DFT results

Rh2In2Sn in P-3m1, biaxial ε∥ = +1.5%, (0001) plane
functional: BLYP
density of states within about 0.2 eV of the Fermi energy: 0.705 states/eV per atom
strain energy Es: 3.418 meV atom⁻¹
mean in-plane stress σ∥ (positive = tensile): 1.813 GPa

Hg2Zn3S3Se2 in R3m
functional: r²SCAN
remark: doubtful
κL along the c axis at 300 K: 0.353 W/mK

MoNi in Pmma
functional: optB88-vdW
lowest optical phonon frequency at Γ (imaginary shown as negative): 65.36 cm⁻¹

TiGaSi in Cmcm, biaxial ε∥ = -2.4%, (001) plane
functional: SevenNet-0 (machine-learned potential)
mean atomic volume: 14.9 Å3/atom

chalcopyrite MgGeP2
functional: GGA-PBEsol
mean atomic volume: 21.9 Å3/atom

VPbO2 in R-3m
functional: GGA-PBEsol
lattice parameter a: 3.093 Å
lattice parameter c: 20.61 Å
density ρ: 8.465 g/cm³
nearest-neighbor distance averaged over all atoms: 2.138 Å
minimum first-shell distance around O: 2.023 Å
first-shell O bond distance (max.): 2.023 Å

La3Ni2Au2 in C2/m
functional: HSE06
density of states within about 0.4 eV of the Fermi energy: 0.571 states/eV per atom

NbVMo in P3m1
functional: HSE06
lowest optical phonon frequency at Γ (imaginary shown as negative): 196.8 cm⁻¹

HfZr5Al3N3 in Cm, on the lattice of HfZr5Ga3N3
functional: GAM
density of states within about 0.4 eV of the Fermi energy: 0.383 states/eV per atom

Cu2HgGeS2Te2 in Fmm2
functional: r²SCAN
mean atomic volume: 24.2 Å3/atom

Cu2ZnSnS3Se in P1, uniaxially strained by +2% along [010]
functional: r2SCANh
calculated band gap: 0.99 eV

ZrTiSi4 in C2/m
functional: HSE06
calculated band gap: 0.00 eV

PbB2Se3S in C2
functional: GGA-PBEsol
mean atomic volume: 20.8 Å3/atom

Ag2InAlSe4 in I-4
functional: r²SCAN
mean atomic volume: 26.3 Å3/atom

NaBC in P-6m2
functional: r²SCAN
formation energy: -0.14 eV per atom

Cs2Na2SeTe in P4mm
functional: r²SCAN
static εr: 8.3

InGa3Al4P8 in R3m
functional: HISS
electron effective mass: 0.34 m_e

ZnSiN2 in R-3m, uniaxially strained by +1% along [11-20]
functional: r²SCAN
mean atomic volume: 8.6 Å3/atom

Pt4Pd4ZnAg in C2/m
functional: GGA-PBEsol
density of states within about 0.4 eV of the Fermi energy: 1.188 states/eV per atom
G_VRH: 59.86 GPa
VRH Young's modulus: 164.6 GPa
maximum phonon frequency at Γ (simulation cell): 220.5 cm⁻¹
mixing energy relative to Pt2Pd2Zn and Pt2Pd2Ag in the Immm structure: -0.158 meV atom⁻¹
VRH Poisson's ratio: 0.374

InTi2C in R3m
functional: HSE06
calculated band gap: 0.00 eV
measured: InTi2C (P63/mmc): band gap 0 eV (a metal, no gap)

SnGe in F-43m
functional: TM
mean atomic volume: 28.2 Å3/atom

Ba5Ta4O15 in P-3m1
functional: r²SCAN
lowest optical phonon frequency at Γ (imaginary shown as negative): 66.38 cm⁻¹
ε∞ (isotropic average): 4.389
directionally averaged long-wavelength refractive index: 2.095
ne − no: -0.109

Al3In3P4As2 in P3m1
functional: r²SCAN
remark: without LO-TO splitting
highest phonon wavenumber at q = 0 (without LO–TO splitting): 451 cm⁻¹

Ba2SSe in P4/mmm
functional: r²SCAN
calculated band gap: 2.46 eV

MoMn2Pt in P4/mmm
functional: GGA-PBEsol
polycrystalline longitudinal sound velocity: 5.954 km s⁻¹
isotropic aggregate VS: 3.352 km s⁻¹
Debye temperature ΘD from the average sound velocity: 473.7 K

Ba2SbBr in R-3m
functional: GGA-PBEsol
remark: doubtful
ε∞ (isotropic average): 7.254
directionally averaged long-wavelength refractive index: 2.693

Hf6NiGe2 in P-62m
functional: HSE06
mean atomic volume: 19.1 Å3/atom

ZnAlSiN3 in P21
functional: GGA-PBEsol
formation energy: -1.08 eV per atom

HfIn2Ga in I-4m2, same cell size and shape as HfIn2Al
functional: GGA-PBEsol
lowest optical phonon frequency at Γ (imaginary shown as negative): 57.61 cm⁻¹

Hf4SbAs3Bi4 in I4mm
functional: r²SCAN
mean atomic volume: 24.5 Å3/atom

Mg2SiTe4 in I-42m
functional: SevenNet-0 (machine-learned potential)
remark: doubtful: it relaxed to a cell whose proportions differ from the given one's by over 8%
elastic stiffness coefficient c44: 13.85 GPa
maximum phonon frequency at Γ (simulation cell): 324.7 cm⁻¹
VRH Poisson's ratio: 0.306
polycrystalline longitudinal sound velocity: 3.062 km s⁻¹
isotropic aggregate VS: 1.618 km s⁻¹
Debye temperature ΘD from the average sound velocity: 166.0 K

Ti5HfN6 in P-3m1
functional: GGA-PBEsol
bulk resistivity at room temperature: 17.4 μΩ cm